DFT results

- amorphous InGaZnO4, Zn atom (bonded to 4 O at 1.94 to 2.07 Å), defect-free, quenched sample 8: LAK on r²SCAN geometries (remark: such values missed their lab check; a learned potential made the glass) zinc-67 quadrupolar coupling C_Q 25.2 MHz